the gas-phase reaction CrCl3 → CrCl2 + Cl was studied in PBE0-D3(BJ), where its Cr-Cl distance to the leaving ligand in the reactant equals 2.120 Å, its total Wiberg-Mayer bond order to the leaving ligand equals 0.90, its relaxed force constant of the bond that breaks equals 263 N/m, its Bader charge on the leaving ligand in the reactant equals -0.52 e and its electronic dissociation energy to unrelaxed fragments equals 304 kJ/mol.
the gas-phase reaction CrCl → Cr + Cl was studied in PBE0-D3(BJ), where its Cr-Cl distance to the leaving ligand in the reactant equals 2.191 Å, its total Wiberg-Mayer bond order to the leaving ligand equals 0.73, its relaxed force constant of the bond that breaks equals 199 N/m, its Bader charge on the leaving ligand in the reactant equals -0.69 e and its electronic dissociation energy to unrelaxed fragments equals 371 kJ/mol.